DFT results

Q: What does PBEsol give for Zr2HfPbSi2O12 (#5) (remark: doubtful: the cell and its end members may not have kept one structure)?
A: The ZrHfSiO6–ZrPbSiO6 mixing energy (P2 endmembers as reference) is -0.239 meV atom⁻¹.